Computed values

The solute Ru on the (111) surface of Cu (No. 225) (unreconstructed stepped (332) surface, 11.7 Å wide terraces, close-packed B steps with triangular microfacets, one first-layer Cu at the step bottom replaced by Ru every 7.6 Å along the step) was studied in r²SCAN+rVV10 on rescaled PBEsol geometries (remark: relaxed with another moment than this method's), where its local magnetic moment on Ru equals 0.0 μ_B.
Within r²SCAN, the Ru_V defect in AlCV₂ (No. 194) is found to have a local magnetic moment on Ru of 0.0 μ_B, a defect relaxation volume of 1.2 Å^3, a minimum Ru-C distance of 2.10 angstrom and a minimum Ru-Al distance of 2.63 angstrom.
The solute Ru on the (110) surface of Mo (No. 229) (surface: vicinal (5 4 1̄), unreconstructed, step direction: [11̄1], terrace width: 11.5 Å, line density: 1 Ru per 8.1 Å of step, site: terrace center, top layer, substituting Mo) was studied in r²SCAN+rVV10 on rescaled PBEsol geometries, where its local magnetic moment on Ru equals 0.0 μ_B.